First-principles data

Task: estimate the revPBE result for galena (lead sulfide) (+2.4% uniaxial strain along [001], other dimensions held).
Answer: energy relative to the unstrained cell 5.508 meV/atom and uniaxial stress, positive in tension 2.435 GPa

Task: estimate the r2SCAN result for manganese aluminum boride MAB phase (+1% uniaxial strain along [100]).
Answer: net magnetic moment 0.8 μB per atom

Q: What does WC give for CoAg in P-6m2?
A: The net magnetic moment is 0.9 μB per atom.

Q: What does LDA give for ordered Ga0.75Al0.25 in P4/mmm, tetragonal?
A: The calculated band gap is 0.0 eV.